tin zinc sulfide (SnZnS2) (R3m), (0001) plane strained biaxially by -0.75% | LC-ωPBE | calculated band gap 5.88 eV
YPd4Ag intermetallic (F-43m) | r²SCAN | formation energy -0.57 eV/atom
Bi2SO6 (Ccce) | MACE-MPA-0+D3(BJ) (machine-learned potential) | volume 13.1 Å³/atom
Al3P2Sb (I-4m2) | PBEsol on HSE06 bands + SOC (remark: doubtful) | hole mobility at 300 K (in the basal plane) 657.0 cm²/(V s) | hole mobility at 300 K (along c) 278.0 cm²/(V s) | hole mobility at 300 K (in the strained plane, on average) 657.0 cm²/(V s) | hole mobility at 300 K (normal to the strained plane) 278.0 cm²/(V s)
LaLuScAg3 intermetallic (I4/mmm) | vdW-DF-C09 (remark: doubtful: it includes the strain energy of another functional's geometry) | formation energy -0.26 eV/atom
CaGeTe2 (P4/mmm) | GGA-PBEsol | volume 28.7 Å³/atom
zirconium titanium silicide (ZrTiSi) (P-62m) | r²SCAN | resistivity at 300 K 35.9 μΩ cm
MgTiIrRh intermetallic (F-43m) | HSE | density of states within about 0.2 eV of the Fermi level 0.050 states/eV per atom | shear modulus (Hill average) 117.7 GPa | Young's modulus (Hill average) 296.1 GPa | elastic constant C11 360.9 GPa | elastic constant C12 126.0 GPa | elastic constant C44 117.8 GPa
B2 TiRu, -3% [111] uniaxial strain | GGA-PBEsol | lowest optical phonon at the zone centre (negative if imaginary) 227.0 cm⁻¹
BaLa2Zn2 intermetallic (Cmmm) | r²SCAN | density of states within about 0.2 eV of the Fermi level 1.357 states/eV per atom
hafnium tin oxide (HfSn2O6) (P-31m), -1.2% [0001] uniaxial strain | GGA-PBEsol (remark: without LO-TO splitting) | highest zone-center phonon 708 cm-1
AuCu intermetallic (Pmma) | r²SCAN | density 14.88 g/cm³ | mean distance to the nearest neighbour 2.659 Å | lattice constant a 4.524 Å | lattice constant b 2.798 Å | lattice constant c 4.595 Å | shortest distance from Au to another atom 2.659 Å [experiment: AuCu (tetra-auricupride, P4/mmm): density = 15.03 g/cm³]